Calculated properties

compound  space group  system  method  adsorption energy of CO by RPBE [eV]  adsorption energy of COOH by RPBE [eV]  adsorption energy of CO less that of COOH by RPBE [eV]
PbBi15Mg8Te32  Cm  (001) surface  RPBE  -0.01  0.34  -0.35